{"compound": "SrCr(AsO4)2", "space_group": "No. 12", "method": "r2SCAN+U", "mean Sr Bader volume [Å^3]": 17.7, "mean Cr Bader volume [Å^3]": 6.7, "mean As Bader volume [Å^3]": 7.8, "mean O Bader volume [Å^3]": 14.8}
{"compound": "Zr2WNi", "space_group": "No. 123", "method": "DFT (r2SCAN)", "mean Zr Bader volume [Å^3]": 14.4, "mean W Bader volume [Å^3]": 22.9, "mean Ni Bader volume [Å^3]": 18.6}
{"compound": "TlMo3Se3", "space_group": "No. 176", "method": "r2SCAN+rVV10", "mean Tl Bader volume [Å^3]": 28.5, "mean Mo Bader volume [Å^3]": 14.4, "mean Se Bader volume [Å^3]": 28.3}
{"compound": "Mg2Zn3Ga3", "space_group": "No. 47", "method": "DFT (r2SCAN)", "mean Mg Bader volume [Å^3]": 6.0, "mean Zn Bader volume [Å^3]": 18.7, "mean Ga Bader volume [Å^3]": 21.6}
{"compound": "Nb5PdPt4", "space_group": "No. 123", "method": "DFT (r2SCAN)", "mean Nb Bader volume [Å^3]": 13.5, "mean Pd Bader volume [Å^3]": 17.9, "mean Pt Bader volume [Å^3]": 19.0}
{"compound": "Nb3Rh2Pt3", "space_group": "No. 47", "method": "DFT (r2SCAN)", "mean Nb Bader volume [Å^3]": 12.8, "mean Rh Bader volume [Å^3]": 16.0, "mean Pt Bader volume [Å^3]": 18.0}
{"compound": "MnPd4Te", "space_group": "No. 12", "method": "DFT (r2SCAN)", "mean Mn Bader volume [Å^3]": 11.4, "mean Pd Bader volume [Å^3]": 16.6, "mean Te Bader volume [Å^3]": 19.0}
{"compound": "AgPd2Te6", "space_group": "No. 12", "method": "r2SCAN+rVV10", "mean Ag Bader volume [Å^3]": 19.7, "mean Pd Bader volume [Å^3]": 18.4, "mean Te Bader volume [Å^3]": 32.2}
{"compound": "NbNi6Sb", "space_group": "No. 25", "method": "DFT (r2SCAN)", "mean Nb Bader volume [Å^3]": 12.6, "mean Ni Bader volume [Å^3]": 11.6, "mean Sb Bader volume [Å^3]": 16.0}
{"compound": "InSnVF6", "space_group": "No. 1", "method": "r2SCAN+U+rVV10", "mean In Bader volume [Å^3]": 26.2, "mean Sn Bader volume [Å^3]": 22.0, "mean V Bader volume [Å^3]": 7.9, "mean F Bader volume [Å^3]": 14.2}
{"compound": "CaGaSi", "space_group": "I41md", "method": "DFT (r2SCAN)", "mean Ca Bader volume [Å^3]": 14.2, "mean Ga Bader volume [Å^3]": 23.0, "mean Si Bader volume [Å^3]": 26.2}
{"compound": "La3Mg4Si4", "space_group": "No. 71", "method": "DFT (r2SCAN)", "mean La Bader volume [Å^3]": 25.9, "mean Mg Bader volume [Å^3]": 8.3, "mean Si Bader volume [Å^3]": 37.0}
{"compound": "Ta2WTe6", "space_group": "No. 12", "method": "r2SCAN+rVV10", "mean Ta Bader volume [Å^3]": 15.1, "mean W Bader volume [Å^3]": 17.8, "mean Te Bader volume [Å^3]": 31.8}
{"compound": "Mn3Ru", "space_group": "No. 71", "method": "DFT (r2SCAN)", "mean Mn Bader volume [Å^3]": 12.2, "mean Ru Bader volume [Å^3]": 18.7}
{"compound": "BaGaTeO6", "space_group": "No. 163", "method": "DFT (r2SCAN)", "mean Ba Bader volume [Å^3]": 25.6, "mean Ga Bader volume [Å^3]": 7.1, "mean Te Bader volume [Å^3]": 8.6, "mean O Bader volume [Å^3]": 15.6}
{"compound": "Li5MnH8", "space_group": "No. 65", "method": "DFT (r2SCAN)", "mean Li Bader volume [Å^3]": 3.5, "mean Mn Bader volume [Å^3]": 11.2, "mean H Bader volume [Å^3]": 11.8}
{"compound": "CaFeTi(PO4)3", "space_group": "No. 161", "method": "r2SCAN+U", "mean Ca Bader volume [Å^3]": 13.2, "mean Fe Bader volume [Å^3]": 7.3, "mean Ti Bader volume [Å^3]": 6.9, "mean P Bader volume [Å^3]": 2.8, "mean O Bader volume [Å^3]": 16.0}
{"compound": "La3RhPd", "space_group": "No. 2", "method": "DFT (r2SCAN)", "mean La Bader volume [Å^3]": 28.4, "mean Rh Bader volume [Å^3]": 29.3, "mean Pd Bader volume [Å^3]": 30.4}
{"compound": "La2Pd12As7", "space_group": "No. 147", "method": "DFT (r2SCAN)", "mean La Bader volume [Å^3]": 21.2, "mean Pd Bader volume [Å^3]": 17.0, "mean As Bader volume [Å^3]": 16.9}
{"compound": "Fe2CuAl2", "space_group": "R-3m", "method": "DFT (r2SCAN)", "mean Fe Bader volume [Å^3]": 14.9, "mean Cu Bader volume [Å^3]": 16.5, "mean Al Bader volume [Å^3]": 8.2}
{"compound": "Ba3In2GeSi", "space_group": "No. 44", "method": "DFT (r2SCAN)", "mean Ba Bader volume [Å^3]": 31.9, "mean In Bader volume [Å^3]": 32.3, "mean Ge Bader volume [Å^3]": 40.3, "mean Si Bader volume [Å^3]": 40.0}
{"compound": "Mg2Pd3", "space_group": "No. 123", "method": "DFT (r2SCAN)", "mean Mg Bader volume [Å^3]": 5.5, "mean Pd Bader volume [Å^3]": 22.2}
{"compound": "Li3TaO4", "space_group": "No. 13", "method": "DFT (r2SCAN)", "mean Li Bader volume [Å^3]": 3.0, "mean Ta Bader volume [Å^3]": 8.9, "mean O Bader volume [Å^3]": 14.2}
{"compound": "CsTl2ZnCl5", "space_group": "I4/mcm", "method": "r2SCAN+rVV10", "mean Cs Bader volume [Å^3]": 35.2, "mean Tl Bader volume [Å^3]": 29.8, "mean Zn Bader volume [Å^3]": 12.3, "mean Cl Bader volume [Å^3]": 30.6}
{"compound": "TlAcUO6", "space_group": "No. 163", "method": "DFT (r2SCAN)", "mean Tl Bader volume [Å^3]": 16.0, "mean Ac Bader volume [Å^3]": 23.3, "mean U Bader volume [Å^3]": 14.2, "mean O Bader volume [Å^3]": 16.3}
{"compound": "Rb2PaNp2S6", "space_group": "C2/m", "method": "r2SCAN+rVV10", "mean Rb Bader volume [Å^3]": 28.9, "mean Pa Bader volume [Å^3]": 20.5, "mean Np Bader volume [Å^3]": 21.3, "mean S Bader volume [Å^3]": 33.7}
{"compound": "Ba2Mg15Al2", "space_group": "No. 166", "method": "DFT (r2SCAN)", "mean Ba Bader volume [Å^3]": 31.8, "mean Mg Bader volume [Å^3]": 16.7, "mean Al Bader volume [Å^3]": 39.2}
{"compound": "CoSb2O6", "space_group": "P42/mnm", "method": "r2SCAN+U", "mean Co Bader volume [Å^3]": 8.9, "mean Sb Bader volume [Å^3]": 9.0, "mean O Bader volume [Å^3]": 12.5}
{"compound": "Zr2Au2InAl", "space_group": "Pm", "method": "DFT (r2SCAN)", "mean Zr Bader volume [Å^3]": 15.6, "mean Au Bader volume [Å^3]": 32.0, "mean In Bader volume [Å^3]": 22.9, "mean Al Bader volume [Å^3]": 11.8}
{"compound": "LaAu4Si2", "space_group": "Cmmm", "method": "DFT (r2SCAN)", "mean La Bader volume [Å^3]": 20.6, "mean Au Bader volume [Å^3]": 21.0, "mean Si Bader volume [Å^3]": 14.6}
{"compound": "C12H18N4", "space_group": "No. 14", "method": "r2SCAN+rVV10", "mean C Bader volume [Å^3]": 10.5, "mean H Bader volume [Å^3]": 6.6, "mean N Bader volume [Å^3]": 10.0}
{"compound": "CaNiVO(PO4)2", "space_group": "No. 62", "method": "r2SCAN+U", "mean Ca Bader volume [Å^3]": 12.4, "mean Ni Bader volume [Å^3]": 8.8, "mean V Bader volume [Å^3]": 7.1, "mean P Bader volume [Å^3]": 2.8, "mean O Bader volume [Å^3]": 14.7}